monoclinic Ti₃Ni₄Si₄ (space group C2/m), Hf at the Ti position (Hf_{Ti}) (6-fold site), 1 in 9 by DFT-HSE06 → theoretical gap between filled and empty levels 0.000 eV
triclinic Pb₂AuI₇ (space group P1̄) by PBE0 → theoretical gap between filled and empty levels 2.358 eV
tetragonal CdHg₄Te₅ (space group I4̄), Br at the Te position (Br_{Te}) (next to 4 Hg), 20% Br by MS-PBEl → theoretical gap between filled and empty levels 0.000 eV
Dion–Jacobson phase CsSr₂Nb₃O₁₀, Ir at the Nb position (Ir_{Nb}) (6-fold site), 1 in 6 by DFT-HSE06 → theoretical gap between filled and empty levels 1.327 eV, net spin moment of the cell 2 μB, largest spin moment on one atom 0.945 μB
WMo2SnS8 (space group P-6m2) by DFT (LDA) → theoretical gap between filled and empty levels 0.000 eV
Ra3Mg2Sb4 (space group C2/m), Bi substituting for Sb (3-fold site), 1 in 16 by vdW-DF2 → theoretical gap between filled and empty levels 0.000 eV
triclinic Pb₇SnSe₈ (space group P1̄) by r2SCAN+SOC → theoretical gap between filled and empty levels 0.000 eV
monoclinic Rb₂Li₂ThO₄ (space group C2/m), N at the O position (N_{O}) (4-fold site), 1 in 16 by DFT-HSE06 → theoretical gap between filled and empty levels 2.604 eV, net spin moment of the cell 1 μB, largest spin moment on one atom 0.704 μB